Relaxed structures from a DFT study of a C vacancy near the interface of SiO2 on the polar faces of 4H-SiC (model 3)

They can include metastable forms and reference structures, such as a clean host or a free molecule. Learned potentials proposed many of the starting structures, and made any amorphous part.

A periodic cell (C90H8O62Si119, charge -4), relaxed in r2SCAN:
279
Lattice="11.0972 0 0 -0.4268 11.089 0 -0.2774 0.1456 26.3739" pbc="T T T"
C 3.31 7.453 0.523
C 4.142 4.483 0.584
C 0.065 0.031 0.743
C 8.057 0.776 0.669
C 5.052 1.518 0.683
C 10.15 2.993 0.732
C 7.15 3.751 0.673
C 1.171 5.195 0.731
C 6.337 6.695 0.733
C 0.352 8.15 0.749
C 5.539 9.632 0.656
C 1.978 2.164 0.754
C 9.313 5.947 0.772
C 8.542 8.971 0.816
C 2.448 10.392 0.801
Si 3.733 2.738 1.238
Si 9.802 1.244 1.295
Si 6.756 2.012 1.322
Si 8.87 4.226 1.331
Si 5.865 4.976 1.306
Si 2.882 5.724 1.255
Si 8.05 7.189 1.34
Si 5.034 7.925 1.286
Si 2.066 8.627 1.307
Si 4.213 10.877 1.276
Si 0.748 3.475 1.355
Si -0.088 6.438 1.359
Si 10.269 9.421 1.426
Si 7.203 10.169 1.378
Si 1.658 0.506 1.633
C 2.11 8.602 3.131
C 9.762 1.251 3.204
C 6.75 2.013 3.195
C 3.741 2.755 3.151
C 0.766 3.47 3.234
C 8.87 4.221 3.211
C 5.87 4.974 3.181
C 2.9 5.712 3.151
C -0.088 6.439 3.223
C 8.029 7.2 3.213
C 5.033 7.93 3.167
C 7.199 10.149 3.238
C 4.196 10.885 3.168
C 10.222 9.392 3.283
C 1.654 0.497 3.417
Si 6.322 0.285 3.849
Si 8.466 2.489 3.846
Si 5.453 3.25 3.824
Si 2.475 3.996 3.832
Si 7.586 5.463 3.841
Si 4.587 6.217 3.823
Si 6.735 8.419 3.848
Si 3.753 9.162 3.844
Si 3.372 1.042 3.897
Si 0.356 1.745 3.927
Si 10.585 4.72 3.867
Si 1.623 6.94 3.859
Si 9.739 7.673 3.891
Si 8.935 10.617 3.891
Si 0.889 9.765 3.969
C 6.337 0.298 5.733
C 8.465 2.491 5.735
C 5.462 3.277 5.714
C 2.467 4.03 5.728
C 7.565 5.46 5.727
C 4.569 6.238 5.711
C 1.56 7.008 5.715
C 6.699 8.426 5.732
C 3.69 9.228 5.699
C 3.399 1.113 5.763
C 0.375 1.728 5.798
C 10.576 4.71 5.752
C 9.662 7.63 5.761
C 8.946 10.604 5.772
Si 1.571 9.118 6.211
Si 6.738 2.026 6.35
Si 5.851 5.004 6.346
Si 4.936 7.987 6.345
Si 9.759 1.251 6.391
Si 3.755 2.813 6.372
Si 0.776 3.487 6.39
Si 8.867 4.234 6.359
Si 2.839 5.803 6.355
Si -0.092 6.468 6.37
Si 7.977 7.189 6.371
Si 7.191 10.137 6.363
Si 4.175 10.894 6.357
Si 1.734 0.473 6.472
Si 10.246 9.301 6.471
C 6.712 2.042 8.231
C 8.857 4.261 8.237
C 5.845 5.009 8.23
C 4.973 7.964 8.239
C 7.138 10.159 8.242
C 9.715 1.295 8.263
C 3.724 2.812 8.257
C 0.749 3.536 8.279
C 2.857 5.764 8.252
C -0.112 6.496 8.272
C 7.983 7.216 8.255
C 1.959 8.751 8.26
C 4.143 10.915 8.25
C 1.606 0.614 8.363
C 10.099 9.429 8.353
Si 7.141 3.782 8.849
Si 10.985 0.07 8.94
Si 8.001 0.797 8.855
Si 4.985 1.557 8.865
Si 2.029 2.319 8.943
Si 10.133 3.025 8.892
Si 4.136 4.533 8.896
Si 1.159 5.271 8.908
Si 9.28 5.995 8.891
Si 6.271 6.736 8.872
Si 3.236 7.513 8.862
Si 0.312 8.229 8.949
Si 8.417 8.942 8.923
Si 5.419 9.682 8.867
Si 2.427 10.42 8.919
C 7.988 0.795 10.721
C 4.972 1.555 10.748
C 7.143 3.784 10.713
C 6.287 6.731 10.75
C 10.969 0.089 10.847
C 2.031 2.325 10.847
C 10.122 3.026 10.777
C 4.139 4.524 10.798
C 1.153 5.266 10.812
C 9.29 5.998 10.777
C 3.267 7.467 10.807
C 8.427 8.945 10.801
C 5.422 9.673 10.757
C 2.437 10.429 10.825
C 0.308 8.226 10.88
Si 6.704 2.045 11.275
Si 1.589 0.586 11.441
Si 9.651 1.314 11.433
Si 0.718 3.543 11.426
Si 8.84 4.275 11.394
Si 5.875 5.007 11.385
Si 8.001 7.207 11.43
Si 4.997 7.936 11.379
Si 7.138 10.164 11.371
Si 4.151 10.91 11.386
Si 3.745 2.81 11.478
Si 2.852 5.733 11.464
Si -0.121 6.498 11.472
Si 2.022 8.716 11.489
Si 10.117 9.458 11.508
C 6.691 2.004 13.067
C 8.86 4.268 13.226
C 5.86 4.986 13.208
C 7.118 10.149 13.242
C 1.588 0.604 13.333
C 9.598 1.31 13.346
C 0.692 3.538 13.307
C 8.022 7.215 13.262
C 5.006 7.902 13.261
C 4.165 10.894 13.272
C 3.769 2.792 13.443
C 2.838 5.698 13.428
C -0.095 6.504 13.393
C 2.057 8.73 13.447
C 10.14 9.484 13.482
Si 6.301 0.352 13.748
Si 0.213 1.813 13.836
Si 6.743 8.379 13.789
Si 3.343 1.044 13.902
Si 8.225 2.648 13.917
Si 5.653 3.279 13.947
Si 10.483 4.775 13.897
Si 4.621 6.149 13.854
Si 2.378 3.928 14.027
Si 1.614 6.998 14.031
Si 9.653 7.703 13.979
Si 3.837 9.17 13.96
Si 8.761 10.682 13.972
Si 0.779 10.007 14.056
Si 7.527 5.318 14.191
C 7.072 3.447 15.197
O 6.372 0.464 15.385
O 6.694 8.329 15.431
O 3.408 0.86 15.539
O 0.086 1.874 15.464
O 4.71 5.981 15.491
H 9.618 7.646 15.468
O 10.344 4.826 15.558
O 4.188 9.137 15.615
O 8.444 10.699 15.626
O 2.06 3.644 15.693
O 1.731 7.149 15.698
O 0.996 10.245 15.726
H 7.121 3.587 16.265
Si 7.08 11.091 16.419
Si 1.019 2.653 16.514
Si 5.547 8.762 16.465
Si 2.387 0.174 16.573
Si 10.558 4.873 17.131
Si 4.707 6.073 17.072
Si 1.864 6.753 17.247
O 1.7 1.444 17.348
O 6.296 9.948 17.303
O 7.873 1.185 17.458
O 5.249 7.545 17.505
O 0.034 3.416 17.562
O 0.616 5.859 17.633
O 3.193 5.921 17.596
O 5.507 4.872 17.798
O 2.724 10.544 17.805
O 9.347 5.47 18.054
O 1.813 7.905 18.399
Si 7.586 1.654 18.939
O 7.044 3.175 19.034
Si 5.735 4.112 19.189
Si 9.66 6.267 19.445
Si 2.593 10.535 19.406
O 10.512 7.669 19.456
O 4.481 3.183 19.642
O 6.507 0.687 19.695
Si 0.922 8.238 19.711
O 8.983 1.568 19.768
O 3.841 9.613 19.912
O 1.169 9.849 19.858
O 8.211 6.668 20.028
O 3.092 0.934 20.066
O 5.995 5.226 20.338
O 10.461 5.191 20.382
O 5.925 7.889 20.491
Si 3.862 2.181 20.761
Si 6.795 6.557 20.778
Si 4.798 8.929 21.017
O 1.387 7.63 21.156
Si 6.279 0.603 21.306
Si 9.058 1.666 21.371
O 5.034 1.553 21.693
O 2.913 3.032 21.747
O 5.579 10.159 21.75
O 9.429 3.168 21.791
Si 10.364 4.479 21.823
O 10.136 0.644 21.991
O 7.612 1.224 21.981
O 3.855 8.083 22.008
O 2.786 5.673 22.056
Si 2.495 7.256 22.277
O 7.111 6.395 22.362
O 0.694 4.119 22.462
Si 2.3 4.238 22.627
O 9.629 5.523 22.788
O 8.781 9.626 23.246
Si 8.246 5.993 23.434
Si 9.527 11.054 23.447
O 2.059 7.578 23.832
O -0.101 11.041 24.103
O 2.723 4.177 24.195
O 8.694 7.276 24.282
O 9.043 0.824 24.448
Si 8.089 8.74 24.42
O 7.733 4.921 24.488
O 6.483 8.621 24.486
O 5.284 4.068 24.594
O 4.007 9.085 24.643
O 5.987 11.1 24.649
O 7.191 2.426 24.654
O 4.123 6.367 24.687
Si 3.225 7.698 25.028
Si 3.943 4.798 25.108
Si 7.616 0.984 25.206
Si 6.763 3.855 25.212
Si 5.416 9.667 25.191
Si 0.843 0.394 25.574
O 1.366 1.972 25.694
O 1.782 10.569 25.741
O 8.563 9.434 25.781
H 4.784 1.66 25.958
H 9.911 3.16 26.008
H 0.833 5.322 26.007
H 6.083 6.83 26.013
H 0.027 8.309 26.026
H 9.063 6.096 26.059

A periodic cell (C90H8O62Si119, charge -4), relaxed in r2SCAN:
279
Lattice="11.0972 0 0 -0.4268 11.089 0 -0.2774 0.1456 26.3739" pbc="T T T"
C 4.089 4.485 0.601
C 3.232 7.479 0.576
C -0.008 0.05 0.717
C 7.994 0.789 0.657
C 4.991 1.518 0.698
C 10.098 3.016 0.71
C 7.101 3.76 0.672
C 1.125 5.213 0.725
C 6.269 6.703 0.742
C 0.294 8.165 0.747
C 5.467 9.64 0.657
C 1.92 2.17 0.754
C 9.264 5.964 0.77
C 8.456 8.983 0.762
C 2.373 10.402 0.835
Si 9.741 1.27 1.273
Si 6.7 2.022 1.319
Si 3.674 2.737 1.253
Si 0.696 3.494 1.342
Si 8.822 4.243 1.325
Si 5.816 4.979 1.313
Si 2.831 5.732 1.273
Si 7.991 7.205 1.324
Si 4.972 7.937 1.307
Si 4.142 10.877 1.294
Si -0.134 6.453 1.357
Si 1.978 8.653 1.384
Si 10.171 9.433 1.354
Si 7.136 10.18 1.364
Si 1.573 0.52 1.639
C 9.703 1.287 3.172
C 6.697 2.019 3.191
C 3.687 2.744 3.168
C 0.722 3.5 3.221
C 8.829 4.239 3.203
C 5.831 4.972 3.189
C 2.862 5.72 3.168
C -0.118 6.457 3.221
C 7.979 7.214 3.198
C 4.969 7.942 3.192
C 1.986 8.653 3.249
C 10.077 9.409 3.166
C 7.121 10.168 3.216
C 4.123 10.879 3.195
C 1.557 0.516 3.424
Si 8.416 2.509 3.84
Si 5.405 3.245 3.83
Si 2.434 3.994 3.837
Si 7.557 5.482 3.838
Si 4.558 6.214 3.835
Si 6.697 8.438 3.842
Si 6.262 0.293 3.853
Si 3.284 1.022 3.909
Si 0.283 1.795 3.924
Si 10.544 4.746 3.865
Si 1.587 6.936 3.884
Si 9.701 7.704 3.87
Si 3.676 9.162 3.873
Si 8.851 10.656 3.864
Si 0.614 9.826 3.98
C 6.279 0.292 5.734
C 8.416 2.533 5.729
C 5.422 3.256 5.72
C 2.463 3.987 5.734
C 7.583 5.503 5.723
C 4.59 6.218 5.724
C 9.777 7.736 5.72
C 6.716 8.444 5.724
C 8.905 10.687 5.706
C 3.27 1.012 5.784
C 0.293 1.861 5.783
C 10.563 4.757 5.751
C 1.63 6.88 5.756
C 3.663 9.169 5.76
Si -0.32 9.577 6.237
Si 6.713 2.023 6.348
Si 8.071 7.257 6.344
Si 7.219 10.166 6.335
Si 9.709 1.285 6.362
Si 3.714 2.747 6.378
Si 0.748 3.539 6.391
Si 8.86 4.26 6.354
Si 5.876 4.994 6.351
Si 2.899 5.705 6.383
Si -0.101 6.495 6.37
Si 4.993 7.95 6.368
Si 4.133 10.881 6.383
Si 1.479 0.527 6.473
Si 1.904 8.628 6.474
C 9.741 1.299 8.249
C 6.735 2.033 8.23
C 8.887 4.263 8.235
C 5.89 5 8.233
C 8.056 7.228 8.229
C 10.256 9.462 8.247
C 7.192 10.16 8.219
C 3.754 2.787 8.26
C 0.777 3.535 8.283
C 2.913 5.726 8.277
C -0.065 6.494 8.273
C 5.04 7.939 8.253
C 4.179 10.894 8.263
C 1.638 0.605 8.365
C 2.091 8.656 8.364
Si 8.04 0.794 8.844
Si 7.18 3.771 8.849
Si 8.539 8.964 8.832
Si -0.073 0.068 8.932
Si 5.02 1.541 8.872
Si 2.063 2.308 8.945
Si 10.161 3.02 8.886
Si 4.189 4.5 8.907
Si 1.2 5.26 8.918
Si 9.329 5.995 8.883
Si 6.351 6.73 8.864
Si 3.347 7.441 8.945
Si 0.361 8.222 8.949
Si 5.483 9.666 8.865
Si 2.473 10.406 8.928
C 8.03 0.789 10.712
C 7.188 3.771 10.713
C 6.35 6.72 10.744
C 8.505 8.944 10.746
C -0.086 0.09 10.846
C 5.014 1.54 10.753
C 2.074 2.316 10.85
C 10.164 3.02 10.774
C 4.192 4.503 10.808
C 1.203 5.258 10.82
C 9.341 5.988 10.77
C 5.475 9.657 10.754
C 2.479 10.413 10.826
C 3.338 7.433 10.854
C 0.363 8.216 10.88
Si 6.749 2.033 11.273
Si 7.202 10.15 11.348
Si 1.629 0.577 11.441
Si 9.693 1.308 11.428
Si 0.76 3.533 11.427
Si 8.886 4.269 11.391
Si 5.929 4.997 11.387
Si 8.063 7.212 11.407
Si 5.066 7.922 11.393
Si 4.199 10.893 11.384
Si 3.79 2.793 11.486
Si 2.904 5.706 11.487
Si -0.072 6.489 11.472
Si 2.076 8.696 11.497
Si 10.172 9.455 11.495
C 6.738 1.995 13.065
C 8.906 4.261 13.223
C 5.908 4.979 13.21
C 8.075 7.216 13.241
C 7.175 10.139 13.224
C 1.635 0.594 13.333
C 9.643 1.305 13.343
C 0.737 3.529 13.309
C 5.064 7.893 13.268
C 4.213 10.88 13.271
C 2.885 5.683 13.443
C -0.049 6.496 13.393
C 3.815 2.778 13.451
C 2.108 8.718 13.452
C 10.19 9.476 13.473
Si 6.354 0.338 13.737
Si 0.256 1.804 13.834
Si 6.801 8.373 13.783
Si 3.39 1.029 13.906
Si 8.272 2.641 13.913
Si 5.702 3.27 13.947
Si 10.527 4.768 13.896
Si 4.67 6.14 13.858
Si 2.422 3.915 14.035
Si 1.657 6.986 14.036
Si 9.701 7.698 13.973
Si 3.889 9.157 13.963
Si 8.811 10.675 13.965
Si 0.824 9.996 14.053
Si 7.579 5.314 14.191
C 7.122 3.437 15.195
O 6.421 0.443 15.374
O 6.757 8.327 15.426
O 3.452 0.838 15.542
O 0.125 1.863 15.462
O 4.75 5.978 15.495
H 9.66 7.643 15.461
O 10.389 4.818 15.558
O 4.242 9.121 15.619
O 8.493 10.697 15.621
O 2.1 3.632 15.699
O 1.757 7.143 15.703
O 1.03 10.235 15.723
H 7.167 3.58 16.263
Si 7.128 11.082 16.414
Si 1.052 2.643 16.515
Si 5.607 8.749 16.462
Si 2.42 0.163 16.573
Si 10.589 4.863 17.133
Si 4.741 6.074 17.073
O 1.735 1.435 17.346
Si 1.885 6.754 17.254
O 6.35 9.937 17.301
O 7.9 1.179 17.458
O 5.314 7.533 17.505
O 0.061 3.402 17.562
O 0.651 5.84 17.642
O 3.229 5.949 17.607
O 5.52 4.852 17.785
O 2.74 10.53 17.814
O 9.37 5.459 18.044
O 1.807 7.906 18.405
Si 7.588 1.64 18.937
O 7.033 3.156 19.036
Si 5.725 4.094 19.18
Si 9.643 6.265 19.438
O 10.497 7.665 19.446
Si 2.578 10.531 19.411
O 4.464 3.17 19.624
O 6.511 0.666 19.686
Si 0.904 8.238 19.709
O 8.98 1.576 19.776
O 1.147 9.851 19.848
O 3.817 9.607 19.936
O 8.181 6.662 19.997
O 3.065 0.933 20.069
O 5.973 5.21 20.328
O 10.432 5.2 20.396
O 5.891 7.87 20.513
Si 3.844 2.18 20.753
Si 6.775 6.54 20.767
Si 4.773 8.92 21.04
O 1.362 7.639 21.16
Si 6.265 0.594 21.296
Si 9.035 1.682 21.379
O 5.018 1.544 21.675
O 2.913 3.046 21.745
O 9.388 3.188 21.803
Si 10.343 4.486 21.836
O 5.568 10.153 21.753
O 10.113 0.664 22.004
O 7.588 1.23 21.976
O 3.822 8.092 22.041
O 2.751 5.686 22.081
O 7.107 6.357 22.344
Si 2.455 7.27 22.298
O 0.676 4.099 22.453
Si 2.279 4.238 22.631
O 9.637 5.537 22.818
O 8.693 9.645 23.212
Si 8.232 5.984 23.436
Si 9.466 11.058 23.447
O 1.987 7.597 23.844
O -0.164 11.016 24.112
O 2.691 4.172 24.202
O 8.622 7.294 24.272
O 8.98 0.844 24.435
Si 7.989 8.75 24.374
O 7.731 4.902 24.488
O 6.383 8.613 24.452
O 7.097 2.426 24.648
O 5.252 4.14 24.595
O 5.925 11.097 24.647
O 4.028 6.395 24.734
O 3.917 9.105 24.665
Si 3.89 4.816 25.127
Si 3.13 7.727 25.064
Si 7.551 0.99 25.196
Si 6.722 3.869 25.21
Si 5.34 9.67 25.188
Si 0.788 0.394 25.573
O 1.334 1.966 25.689
O 8.443 9.471 25.727
O 1.711 10.547 25.774
H 4.716 1.647 25.973
H 9.863 3.198 25.987
H 0.806 5.347 26
H 5.998 6.843 26.021
H 0.046 8.308 26.024
H 9.032 6.114 26.057

A periodic cell (C90H8O62Si119, charge -3, net moment 1 μB), relaxed in r2SCAN:
279
Lattice="11.0972 0 0 -0.4268 11.089 0 -0.2774 0.1456 26.3739" pbc="T T T"
C 4.105 4.482 0.602
C 3.255 7.471 0.573
C 0.019 0.038 0.741
C 8.017 0.781 0.666
C 5.013 1.516 0.697
C 10.118 3.002 0.726
C 7.121 3.755 0.674
C 1.141 5.202 0.74
C 6.292 6.697 0.739
C 5.492 9.634 0.66
C 1.941 2.159 0.77
C 9.284 5.955 0.777
C 0.317 8.157 0.767
C 8.488 8.976 0.787
C 2.4 10.393 0.837
Si 9.763 1.254 1.285
Si 6.721 2.017 1.319
Si 3.696 2.734 1.253
Si 8.841 4.234 1.327
Si 5.834 4.973 1.309
Si 2.847 5.729 1.273
Si 8.012 7.194 1.328
Si 4.993 7.931 1.299
Si 4.167 10.875 1.29
Si 0.715 3.48 1.354
Si -0.116 6.445 1.367
Si 2.005 8.647 1.385
Si 10.207 9.426 1.394
Si 7.158 10.172 1.367
Si 1.603 0.502 1.657
C 9.723 1.268 3.191
C 6.718 2.016 3.196
C 3.708 2.748 3.167
C 0.738 3.484 3.235
C 8.846 4.229 3.21
C 5.845 4.972 3.188
C 2.873 5.72 3.172
C -0.108 6.449 3.235
C 7.993 7.203 3.204
C 4.992 7.936 3.184
C 2.021 8.648 3.242
C 10.126 9.401 3.223
C 7.143 10.158 3.225
C 4.152 10.882 3.19
C 1.592 0.499 3.444
Si 8.438 2.499 3.842
Si 5.423 3.248 3.827
Si 2.449 3.995 3.839
Si 7.566 5.47 3.836
Si 4.569 6.214 3.832
Si 6.709 8.426 3.842
Si 6.284 0.29 3.851
Si 3.318 1.03 3.909
Si 0.315 1.766 3.935
Si 10.563 4.732 3.869
Si 1.601 6.95 3.884
Si 9.706 7.688 3.866
Si 3.71 9.163 3.866
Si 8.87 10.636 3.861
Si 0.686 9.809 4.086
C 6.312 0.3 5.736
C 8.449 2.512 5.734
C 5.449 3.267 5.72
C 2.466 4.016 5.736
C 7.579 5.479 5.726
C 4.586 6.225 5.723
C 9.714 7.689 5.74
C 6.72 8.429 5.73
C 3.738 9.189 5.743
C 8.883 10.645 5.737
C 3.354 1.068 5.776
C 0.347 1.765 5.798
C 10.582 4.74 5.756
C 1.61 6.992 5.758
Si 6.733 2.027 6.347
Si 5.869 4.994 6.347
Si 10.344 9.45 6.289
Si 1.653 0.388 6.447
Si 9.742 1.268 6.373
Si 3.74 2.78 6.372
Si 0.769 3.493 6.387
Si 8.873 4.248 6.354
Si 2.874 5.761 6.372
Si -0.084 6.493 6.373
Si 8.024 7.215 6.355
Si 4.996 7.954 6.362
Si 1.907 8.888 6.386
Si 7.184 10.15 6.351
Si 4.172 10.899 6.373
C 6.732 2.032 8.232
C 8.881 4.258 8.237
C 5.875 4.998 8.234
C 8.027 7.215 8.242
C 7.17 10.152 8.237
C 9.733 1.289 8.255
C 3.746 2.791 8.258
C 0.771 3.526 8.28
C 2.894 5.739 8.268
C -0.08 6.491 8.272
C 5.02 7.943 8.253
C 2.052 8.693 8.32
C 10.182 9.441 8.264
C 4.173 10.901 8.262
C 1.63 0.588 8.354
Si 8.027 0.79 8.848
Si 7.168 3.769 8.841
Si -0.082 0.063 8.918
Si 5.011 1.545 8.867
Si 2.052 2.297 8.928
Si 10.157 3.013 8.879
Si 4.167 4.507 8.894
Si 1.188 5.256 8.907
Si 9.314 5.991 8.878
Si 6.321 6.726 8.865
Si 3.308 7.462 8.91
Si 0.348 8.222 8.925
Si 8.483 8.942 8.872
Si 5.458 9.668 8.871
Si 2.463 10.411 8.926
C 8.016 0.783 10.721
C 7.174 3.769 10.71
C 6.33 6.722 10.747
C -0.099 0.079 10.839
C 5.003 1.544 10.754
C 2.06 2.312 10.843
C 10.154 3.012 10.768
C 4.17 4.505 10.797
C 1.188 5.255 10.814
C 9.327 5.99 10.768
C 3.314 7.441 10.836
C 8.475 8.931 10.787
C 5.457 9.659 10.762
C 2.471 10.416 10.829
C 0.347 8.22 10.866
Si 6.734 2.032 11.276
Si 1.619 0.574 11.435
Si 9.681 1.302 11.422
Si 0.75 3.531 11.418
Si 8.881 4.265 11.358
Si 5.902 4.998 11.354
Si 8.041 7.194 11.417
Si 5.039 7.925 11.386
Si 7.176 10.149 11.363
Si 4.185 10.898 11.388
Si 3.774 2.793 11.474
Si 2.886 5.713 11.473
Si -0.081 6.492 11.459
Si 2.06 8.703 11.489
Si 10.159 9.451 11.495
C 6.726 2.001 13.076
C 8.905 4.267 13.192
C 5.883 4.99 13.179
C 7.156 10.133 13.242
C 1.62 0.598 13.33
C 9.629 1.306 13.343
C 0.723 3.531 13.303
C 8.052 7.177 13.284
C 5.044 7.895 13.266
C 4.202 10.888 13.276
C 2.873 5.688 13.441
C -0.057 6.5 13.385
C 2.092 8.725 13.444
C 3.803 2.785 13.45
C 10.172 9.475 13.474
Si 6.338 0.343 13.752
Si 0.247 1.805 13.835
Si 6.773 8.368 13.805
Si 3.374 1.034 13.909
Si 8.276 2.649 13.895
Si 5.675 3.286 13.928
Si 10.522 4.772 13.89
Si 4.649 6.147 13.859
Si 2.406 3.921 14.037
Si 1.65 6.997 14.033
Si 9.702 7.699 13.982
Si 3.871 9.165 13.962
Si 8.795 10.675 13.975
Si 7.556 5.3 14.058
Si 0.813 10.001 14.057
C 7.137 3.566 15.157
O 6.428 0.501 15.383
O 6.731 8.291 15.443
O 3.436 0.848 15.543
O 0.107 1.869 15.459
O 10.314 4.837 15.544
O 4.794 5.97 15.489
H 9.671 7.651 15.47
O 4.232 9.134 15.612
O 8.476 10.694 15.625
O 2.074 3.642 15.693
O 1.755 7.162 15.694
O 1.02 10.243 15.722
H 7.168 3.636 16.236
Si 7.118 11.095 16.428
Si 1.033 2.648 16.516
Si 5.581 8.75 16.473
Si 2.408 0.17 16.579
Si 10.559 4.874 17.122
Si 4.727 6.067 17.075
Si 1.875 6.755 17.244
O 1.719 1.444 17.344
O 6.329 9.945 17.29
O 7.903 1.189 17.463
O 0.032 3.414 17.542
O 5.269 7.538 17.511
O 0.628 5.85 17.601
O 3.206 5.916 17.564
O 5.52 4.862 17.794
O 2.734 10.535 17.811
O 9.35 5.477 18.037
O 1.819 7.888 18.409
Si 7.598 1.65 18.95
O 7.042 3.167 19.029
Si 5.731 4.099 19.192
Si 9.642 6.266 19.443
O 10.507 7.659 19.442
Si 2.586 10.531 19.415
O 4.473 3.171 19.626
O 6.519 0.674 19.69
Si 0.913 8.23 19.714
O 8.991 1.579 19.782
O 1.157 9.843 19.846
O 3.83 9.609 19.924
O 8.186 6.669 20.006
O 3.075 0.934 20.065
O 5.982 5.214 20.337
O 10.432 5.186 20.379
O 5.895 7.873 20.508
Si 3.851 2.18 20.757
Si 6.779 6.547 20.779
Si 4.78 8.924 21.038
O 1.368 7.63 21.163
Si 6.275 0.596 21.302
Si 9.05 1.677 21.387
O 5.027 1.546 21.678
O 2.917 3.045 21.744
O 9.405 3.182 21.81
Si 10.352 4.485 21.83
O 5.575 10.155 21.753
O 10.127 0.656 22.009
O 7.6 1.227 21.981
O 3.826 8.099 22.036
O 2.771 5.686 22.081
Si 2.467 7.267 22.299
O 0.687 4.113 22.449
O 7.11 6.372 22.357
Si 2.29 4.241 22.631
O 9.638 5.542 22.798
O 8.726 9.637 23.232
Si 8.243 5.987 23.438
Si 9.491 11.054 23.456
O 2.006 7.593 23.847
O -0.14 11.021 24.122
O 2.703 4.17 24.202
O 8.649 7.284 24.285
O 9.005 0.836 24.447
Si 8.027 8.744 24.397
O 7.744 4.901 24.488
O 6.42 8.612 24.471
O 5.266 4.125 24.601
O 7.124 2.422 24.654
O 4.052 6.389 24.732
O 3.945 9.097 24.666
O 5.948 11.094 24.652
Si 3.906 4.811 25.123
Si 3.154 7.72 25.061
Si 7.575 0.985 25.201
Si 6.741 3.865 25.209
Si 5.367 9.665 25.19
Si 0.81 0.385 25.586
O 1.351 1.957 25.709
O 8.489 9.455 25.754
O 1.735 10.54 25.779
H 4.739 1.65 25.972
H 9.884 3.176 26.002
H 0.814 5.333 26.015
H 6.026 6.835 26.019
H 0.05 8.31 26.044
H 9.051 6.106 26.064
